- PaMn2 in Cmcm: r2SCAN magnetic moment 0.70 Bohr magnetons per atom
- MoCoNi2 in Pmmn: r2SCAN mass density 9.74 g/cm³, energy above the lowest-energy combination of other phases 35 meV/atom, cohesive energy E_c 4.92 eV per atom, total DOS at the Fermi energy 0.75 per eV per atom
- BaLaLuRuSiO3 in P4/nmm: r2SCAN theoretical bandgap energy 0.00 eV
- Li5CoIr3 in P-62m: r2SCAN bulk modulus K 126 GPa
- Pa2AlC(10-10) in P6_3/mmc: r2SCAN surface energy γ 1.15 J/m^2
- KTi3SnSb2 in P-3m1: r²SCAN+rVV10 (remark: the magnetic order is undecided) magnetic moment 0.41 Bohr magnetons per atom
- Ni4Be3Si(11-20) in R-3m, slab: large: BEEF-vdW, on RPBE's structures BEEF-vdW chlorine adsorption energy E_ads -1.25 eV, ΔE_OH* (BEEF-vdW) -0.85 eV, BEEF-vdW adsorption energy of Cl relative to that of OH -0.39 eV
- Ta4PtZn2 in P6_222: r2SCAN bulk modulus K 209 GPa
- Sn2B2O7 in C2/m: r2SCAN shear modulus of elasticity 116 GPa, modulus of elasticity 296 GPa
- Tm2Te3 (thulium(III) telluride) in Fddd: r2SCAN (remark: 4f levels left out) theoretical bandgap energy 0.94 eV
- Ca2Ir2Al in Immm, neutral calcium monovacancy: r2SCAN vacancy-induced Δμ_tot 0.00 μ_B
- Sr3GeO5 in R3m: r²SCAN+rVV10 theoretical bandgap energy 4.19 eV